First-principles data

| compound | symmetry | case | theory | remark | result |
|---|---|---|---|---|---|
| rhombohedral Al$_{9}$Fe$_{3}$Ca | R32, No. 155 | - | GGA-PBE | - | E$_{form}$ -0.2 eV atom⁻¹ |
| trigonal HfWCr$_{2}$N$_{4}$ | P3m1, No. 156 | ε$_{biax}$ = -2% in the (0001) plane | r2SCAN meta-GGA | doubtful | V/N 9 Å³/atom |
| trigonal ZnPbSSe | P3m1, No. 156 | - | PBE+D3(BJ) | - | V/N 25 Å³/atom |
| rhombohedral Al$_{2}$RuBiO$_{6}$ | R3, No. 146 | - | SevenNet-0 (machine-learned potential) | - | C$_{44}$ 56.59 GPa; Poisson's ratio (Voigt–Reuss–Hill average) 0.316; longitudinal sound speed in the polycrystalline material 5.548 km/s; v$_{t}$ (polycrystal) 2.877 km/s; elastic Debye temperature θ$_{D}$ 437.4 K |